DFT results

1. anatase TiO₂ co-doped with 1 Ca and 2 Ta on Ti sites per 16 formula units, lowest-energy configuration found, zero stress, space group P1: DD-PBE0 on r2SCAN+rVV10 geometries (remark: not checked against measurements) calculated band gap 3.58 eV
2. Al(NMe2)3 adsorbed on Si(100)-(2×1), with one Cl on each dimer atom, coverage 0.85 per nm², reacted: AlC6H18N3Cl (with Cl from the surface, on Si): HSE06-D3//r2SCAN+rVV10 (remark: not checked against measurements; counts from the monomer, though the vapour can be largely dimers; other products may be lower) reactive adsorption energy from the gas (negative if exothermic) -0.96 eV
3. Rh2Si (Pnma), interstitial Rh: r2SCAN meta-GGA (remark: a host atom left its site as it relaxed; may depend on the cell's size; another form has nearly the same energy) relaxation volume (192-site supercell) 22.4 Å³, distance from the defect atom to the nearest Si atom 2.20 Å, Bader charge of the Rh defect atom -0.74 e
4. an isolated pair of neutral Zn and Hf atoms, lowest electronic state found, relative to the separate atoms: scalar-relativistic PBE0 (remark: not checked against measurements) interaction energy (0.8 Å apart) 423.8 eV, interaction energy (0.9 Å apart) 252.7 eV
5. amorphous HfO₂ surface with an OH density of 6.7 nm⁻², reaction [C2F3O2]* + Hf(NMe2)4 → NMe2* + [C2F3O2]Hf(NMe2)3* (Hf(NMe2)4 = tetrakis(dimethylamido)hafnium) at a full inhibitor layer of CF3COOH (bound by CF3COOH + OH* → C2O2F3* + H2O; 4.2 per nm²), less one molecule per cell,, 1.19 nm² surface unit cell, gas-phase pressure of 10 Pa: transition-state theory on r2SCAN+rVV10 (remark: not checked against measurements; from a constrained structure, not a true saddle; one patch of a glass that a learned potential made; the constraint may raise the top; with estimated vibrations) log10 of the prefactor of the reaction from the adsorbed state in s⁻¹ (250 °C) 7.5, log10 of the rate constant of the reaction from the adsorbed state in s⁻¹ (250 °C) 2.1
6. amorphous InGaZnO4 (cooled at 270 K/ps), In atom (bonded to 5 O at 2.05 to 2.39 Å), defect-free, quenched sample 5: r2SCAN meta-GGA (remark: such values missed their lab check, which had only other elements; a learned potential made the glass) quadrupole coupling C_Q of ¹¹⁵In 350 MHz, field-gradient asymmetry η 0.45
7. unmodified molybdenum (110), ordered monolayer of the phosphonic acid C4H11O3P (R-PO(OH)2 → RPO3H* + ½ H2, R = butyl): r2SCAN+rVV10 on rev-vdW-DF2 geometries (remark: this kind of calculation missed its lab check) packing density with the lowest energy per molecule (out of 3.58, 4.09 and 4.77) 4.77 molecules/nm²
8. BN (F4̄3m, No. 216), Mg at an interstitial site, charge state +2: r2SCAN meta-GGA on-site force constant of Mg (in any direction) 48.5 eV/Å²
9. In-Ga-Zn oxide (amorphous, 4:1:1 metal atomic ratio), In atom (bonded to 5 O; 3.99 Å from the defect) at an O vacancy (charge +2; the missing O was bonded to 1 In, 1 Ga and 2 Zn; nearest metals In at 2.3 Å, Zn at 2.4 Å, Zn at 2.5 Å, Ga at 3.1 Å and Zn at 3.2 Å): HSE06 on r2SCAN geometries (remark: such values missed their lab check, which had only other elements; a learned potential made the glass; includes a lasting rearrangement of the glass) quadrupole coupling C_Q of ¹¹⁵In -271 MHz
10. a-Si₃N₄ with 4.3 NH₂ sites and 4.3 NH sites per nm² of surface, C atom (in CH3; bonded to 3 H, and to Si of the surface) of reacted InMe3 (split into C2H6In (on N) and CH3 (on Si)), adsorption density 0.86 nm⁻²: r2SCAN ΔSCF on r2SCAN+rVV10 geometries (remark: not checked against measurements; one small patch, and a learned potential made the glass; the surface is metastable, as it has a lower form; other products may be lower) core-level C 1s binding-energy shift (relative to C bonded to 3 H and In in gaseous InMe3) -1.07 eV, initial-state part of the C 1s shift (relative to C bonded to 3 H and In in gaseous InMe3) -0.35 eV, final-state (screening) part of the C 1s shift (relative to C bonded to 3 H and In in gaseous InMe3) -0.72 eV
11. In-Ga-Zn oxide (amorphous, 2:3:1 metal atomic ratio), O atom (bonded to 2 Ga and 1 Zn; 3.73 Å from the defect) at interstitial H (charge +1; as a hydroxyl; nearest metals Ga at 2.4 Å, Ga at 2.7 Å, In at 2.7 Å, Zn at 2.8 Å and Ga at 2.9 Å): r2SCAN meta-GGA (remark: not checked against measurements; a learned potential made the glass; without the cell's charged background, about 0.2 eV higher per unit of positive charge; with the core hole its sign may differ) initial-state O 1s binding-energy shift (relative to its element's mean in the defect-free film) -0.26 eV, initial-state O 1s binding-energy shift (relative to the same atom without the defect) 0.31 eV
12. wz-GaN with a cation-site B concentration of 4.17%, zero external stress, single Ga₄₆B₂N₄₈ SQS cell, concerted ferroelectric switching via layered hexagonal geometry: DFT-LDA (remark: not checked against measurements) switching barrier 474.3 meV per formula unit, energy of the reversed state relative to the start, with the dopants left in place 0.0 meV per formula unit